Computed values

formula & system & theory & remark & result \\
\hline
intermediate of the gas-phase ligand exchange Nb((CH3)3CN)(N(CH3)2)3 + AlH3 → NbH((CH3)3CN)(N(CH3)2)2 + AlH2(N(CH3)2) & on the singlet surface, new bonds made with the old ones still present & ωB97X-D3(BJ) & - & entropy minus the summed entropies of the isolated reactants, all at 1 bar and 298 K -166.7 J/(mol K); d(Nb–Al) of the additional bond between the reactants 2.94 angstrom; Mayer bond order of the additional Nb–Al bond between the two reactants 0.22; sum of Hirshfeld charges on the atoms of the first reactant 0.19 e \\
product complex of the gas-phase silylation Nb((CH3)3CN)(N(CH3)2)3 + SiH4 → Nb((CH3)3CN)(N(CH3)2)2(SiH3) + HN(CH3)2 & in the singlet electronic state & ωB97X-D3(BJ) & - & entropy minus the summed entropies of the isolated reactants, all at 1 bar and 298 K -143.1 J/(mol K); sum of Hirshfeld charges on the atoms of the first reactant 0.16 e \\
the reactant complex of the gas-phase reaction Mo(CO)5 + Si(OH)2(OSiH3)2 → MoH(OSi(OH)(OSiH3)2)(CO)5 & singlet; second reactant: a molecular model of a geminal silanol; surface modeled: silica & ωB97X-D3(BJ) & - & entropy minus the summed entropies of the isolated reactants, all at 1 bar and 298 K -195.5 J/(mol K); sum of Hirshfeld charges on the atoms of the first reactant -0.11 e \\
the product complex of the gas-phase ligand exchange Ir(acac)(CO)2 + Zn(C2H5)2 → Ir(C2H5)(CO)2 + Zn(C2H5)(acac) & singlet; acac: acetylacetonate & ωB97X-D3(BJ) & - & entropy minus the summed entropies of the isolated reactants, all at 1 bar and 298 K -170.7 J/(mol K); d(Ir–Zn) of the additional bond between the reactants 2.80 angstrom; Mayer bond order of the additional Ir–Zn bond between the two reactants 0.12; sum of Hirshfeld charges on the atoms of the first reactant -0.08 e \\
product complex of the gas-phase reaction Si(CH3)3(OCH3) + Si(NH2)4 → Si(CH3)3(NHSi(NH2)3) + CH3OH & singlet; second reactant: a molecular model of an amino group; surface modeled: silicon nitride & ωB97X-D3(BJ) & - & entropy minus the summed entropies of the isolated reactants, all at 1 bar and 298 K -157.4 J/(mol K); sum of Hirshfeld charges on the atoms of the first reactant -0.05 e \\
reactant complex of the gas-phase abstraction CuCl + CH3 → Cu + CH3Cl & S = 1/2 & ωB97X-D3(BJ) & - & entropy minus the summed entropies of the isolated reactants, all at 1 bar and 298 K -115.3 J/(mol K); d(Cu–C) of the additional bond between the reactants 1.91 angstrom; Mayer bond order of the additional Cu–C bond between the two reactants 0.96; sum of Hirshfeld charges on the atoms of the first reactant 0.11 e; sum of atomic spin populations over the first reactant 0.64 \\
reactant complex of the gas-phase reaction Al(CH3CH(CH3)O)(CH3)2 + cyclo[NHSiH2NHSiH2] → Al(cyclo[NSiH2NHSiH2])(CH3)2 + CH3CH(CH3)OH & singlet; second reactant: a molecular model of a silazane ring of two Si; surface modeled: silicon nitride & ωB97X-D3(BJ) & a structure keeps a stray imaginary mode & entropy minus the summed entropies of the isolated reactants, all at 1 bar and 298 K -196.9 J/(mol K) \\
MoHF4···AlH2F product complex formed by gas-phase ligand exchange between MoF5 and AlH3 & S = 1/2 & ωB97X-D3(BJ) & - & entropy minus the summed entropies of the isolated reactants, all at 1 bar and 298 K -147.6 J/(mol K); d(Mo–Al) of the additional bond between the reactants 2.86 angstrom; Mayer bond order of the additional Mo–Al bond between the two reactants 0.25; d(Mo–H) of the additional bond between the reactants 1.74 angstrom; Mayer bond order of the additional Mo–H bond between the two reactants 0.67; d(F–Al) of the additional bond between the reactants 1.75 angstrom \\
the reactant complex of the gas-phase ligand exchange Rh(acac)3 + BH3 → RhH(acac)2 + BH2OC(CH3)(CHC(CH3)(O)) & singlet; acac: acetylacetonate & ωB97X-D3(BJ) & - & entropy minus the summed entropies of the isolated reactants, all at 1 bar and 298 K -147.5 J/(mol K); sum of Hirshfeld charges on the atoms of the first reactant 0.38 e \\
reactant complex (RC) for the insertion reaction GeH4 + SiH2 → GeH3SiH3 in the gas phase & in the singlet electronic state & ωB97X-D3(BJ) & - & entropy minus the summed entropies of the isolated reactants, all at 1 bar and 298 K -118.7 J/(mol K); sum of Hirshfeld charges on the atoms of the first reactant 0.16 e \\
precursor complex for gas-phase formation of Mo(NH2NH)(OH)F4 by addition of MoOF4 and N2H4 & in the singlet electronic state & ωB97X-D3(BJ) & - & entropy minus the summed entropies of the isolated reactants, all at 1 bar and 298 K -151.6 J/(mol K); sum of Hirshfeld charges on the atoms of the first reactant -0.28 e \\
NiCl···HCl complex in the exit channel of the gas-phase abstraction reaction between NiCl2 and atomic hydrogen & S = 1/2 & ωB97X-D3(BJ) & - & entropy minus the summed entropies of the isolated reactants, all at 1 bar and 298 K -76.2 J/(mol K); sum of Hirshfeld charges on the atoms of the first reactant -0.17 e; sum of atomic spin populations over the first reactant 1.00 \\